Simulation summary

Formula; Space group; Case; Theory; Remark; Ionization energy [eV]; expt.
HfZrO4 (010); Pc, monoclinic; 5.0 Å thin film; HSE06@PBE; -; 8.38; -
t-ZrO2 (100); -; 3.6 Å thin film; PBE; -; 6.10; -
cristobalite SiO2 (001); P41212, tetragonal; 7.1 Å thin film; TPSS; -; 8.08; SiO2 (amorphous): ionisation energy 9.4 eV
SrCa2F6 (10-10); P-3m1, trigonal; 13.6 Å thin film; r2SCAN; -; 7.38; -
MoSeTe; P63mc, hexagonal; free-standing 2D crystal, 3L; optB86b-vdW; doubtful; 5.62; -
SnSSe; C2/m, monoclinic; free-standing 2D crystal, number of layers: 1; PBE+D3(BJ); -; 6.12; -
H4MgCdO4; C2/m, monoclinic; free-standing 2D crystal, 2L; r2SCAN+D4; -; 4.28; -
AlHfN2F (11-20); P-6m2, hexagonal; 8.3 Å thin film; PBE0@PBE; -; 5.06; -
Hf3ZrSe8; P-3m1, trigonal; free-standing 2D crystal, number of layers: 1; LDA; -; 5.74; -
monoclinic HfO2; P21/c; (010) surface, 5.2 Å film; AM05; -; 3.67; -
β-Ga2Se3 (010); Cc, monoclinic; 6.0 Å thin film; LDA; -; 5.71; -
Ga3AlPAs3 (010); Cm, monoclinic; 9.9 Å thin film; HSE06@PBE; -; 5.51; -
K2PtSi2 (11-20); P-3m1, trigonal; 5.7 Å thin film; SCAN; -; 3.02; -
cubic BAs (110); -; 8.5 Å thin film; PBE; -; 5.24; -
gamma-SnF2 (001); P41212, tetragonal; 8.2 Å thin film; HSE06; -; 6.41; -
Li2CrF6; P42/mnm; (100) surface, 4.6 Å film; PBEsol; -; 7.60; -
LiAlO2; P41212; (001) surface, 4.7 Å film; HSE06@PBE; -; 7.35; -
2H-WSSe; -; free-standing 2D crystal, 3L; PBE+D3(BJ); doubtful; 5.65; -
argutite (GeO2); -; (100) face, 20.1 Å thin film; HSE06@PBE; -; 9.62; -
NaSnN; P63mc; (11-20) surface, 8.3 Å film; PBEsol; -; 3.46; -
LaYO3; P3m1; (11-20) surface, 3.8 Å film; HSE06@PBE; -; 5.62; -
NaNdS2 (11-20); R-3m, rhombohedral; 4.1 Å thin film; PBE; -; 4.46; -
zinc-blende AlP (110); -; 11.6 Å thin film; HSE06@PBE; -; 6.21; -
ZrTiO4 (001); P2/c, monoclinic; 5.2 Å thin film; HSEsol; -; 7.35; -